Calculated properties

ordered NaIn0.5Al0.5Se0.5S1.5 (P1, No. 1) | DFT (PBEsol) | hole mass (harmonic mean over directions) 0.689 m_e | shear modulus (Hill average) 9.99 GPa | Young's modulus (Hill average) 26.98 GPa | highest zone-centre vibration of the computed cell 442.3 cm⁻¹ | energy of mixing from Na2InAlSe4 and Na2InAlS4 in the I-4 structure 0.792 meV/atom | Poisson's ratio (Hill average) 0.350
FePb2 (I4/mcm, No. 140) | HSE06 hybrid DFT (remark: doubtful) | bulk modulus 52 GPa